DFT (PBEsol) predicts that neutral Vac<sub>Zr</sub> (7-fold site) in Zr<sub>5</sub>Pb<sub>3</sub>Te (space group P6<sub>3</sub>/mcm) (calculated in a cell of 36 atoms) has a density of states within about 0.4 eV of the Fermi level of 0.550 states/eV per atom.
HSE06 hybrid DFT gives Te<sub>Sb</sub> (site 2 of 2) in La<sub>4</sub>Sb<sub>3</sub>Bi (space group I4/mmm) (site fraction 1/12) a density of states within about 0.4 eV of the Fermi level of 0.135 states/eV per atom.
optB86b-vdW gives Au<sub>Ir</sub> in A15 V<sub>3</sub>Ir (site fraction 1/8) a density of states within about 0.4 eV of the Fermi level of 0.926 states/eV per atom.
GFN1-xTB (tight binding) gives neutral Vac<sub>O</sub> (site 1 of 5) in NbTi<sub>5</sub>O<sub>12</sub> (space group C2/m) (calculated in a cell of 36 atoms) a density of states within about 0.4 eV of the Fermi level of 0.681 states/eV per atom.
DFT (PBEsol) predicts that Ta<sub>Nb</sub> (site 3 of 3) in Nb<sub>3</sub>Si<sub>5</sub>C<sub>8</sub> (space group P3m1) (8.33% Ta doping) has a density of states within about 0.4 eV of the Fermi level of 0.350 states/eV per atom.
r2SCAN-L predicts that Ta<sub>8</sub>Rh (space group I4/mmm) has a density of states within about 0.4 eV of the Fermi level of 0.928 states/eV per atom.
DFT (PBEsol) predicts that Y<sub>Ca</sub> in Ca<sub>2</sub>Pd<sub>9</sub>Sb<sub>4</sub> (space group P-3m1) (16.7% Y doping) has a density of states within about 0.4 eV of the Fermi level of 0.479 states/eV per atom.
r2SCAN meta-GGA gives Pt<sub>Fe</sub> (site 2 of 4) in MnFe<sub>4</sub>PdNi<sub>4</sub> (space group P4mm) (12.5% Pt doping) a density of states within about 0.4 eV of the Fermi level of 0.639 states/eV per atom, a spin polarisation near the Fermi level of -55.28 %, a net spin moment of the cell of 35.7 μB and a largest spin moment on one atom of 3.877 μB.
r2SCAN meta-GGA predicts that neutral Vac<sub>Ti</sub> (14-fold site) in Ti<sub>6</sub>Al<sub>2</sub>P (space group P-62m) (calculated in a cell of 54 atoms) has a density of states within about 0.4 eV of the Fermi level of 0.872 states/eV per atom.
DFT-LDA predicts that NbSn<sub>3</sub>S<sub>7</sub>Se (space group P3m1) has a density of states within about 0.4 eV of the Fermi level of 0.206 states/eV per atom.
r2SCAN+SOC predicts that a neutral Be vacancy (12-fold site) in Be17Zr2 (space group R-3m) (38-atom cell) has a density of states within about 0.4 eV of the Fermi level of 0.181 states/eV per atom.
AM05 gives La<sub>3</sub>Ru (space group Pnma) a density of states within about 0.4 eV of the Fermi level of 1.139 states/eV per atom.